methylated amorphous SiO2 as a model for SiOCH, with 2.8 Si–CH3 nm⁻² and 1.4 OH nm⁻², reaction OH* + HCOOH → O2CH* + H2O, at a gas pressure of 10 Pa, in a 1.45 nm² simulation cell; transition-state theory on rev-vdW-DF2//r2SCAN+rVV10 (remark: not checked against measurements; one patch of a glass that a learned potential made; the slab may have a lower form); Arrhenius desorption energy E_des of the gaseous product, T = 250 °C 0.20 eV; log10 k in s⁻¹ for the product desorption step at 250 °C 12.9
non-crystalline HfO2 with 6.7 surface OH groups per square nanometer, reaction O-H* + Ru(EtCp)2 → O-Ru(EtCp)* + EtCpH (Ru(EtCp)2 = bis(ethylcyclopentadienyl)ruthenium), at a gas pressure of 10 Pa, in a 1.19 nm² simulation cell; transition-state theory on ωB97M-V//r2SCAN+rVV10 (remark: not checked against measurements; one patch of a glass that a learned potential made); Arrhenius desorption energy E_des of the gaseous product, T = 250 °C 1.03 eV; log10 k in s⁻¹ for the product desorption step at 250 °C 8.8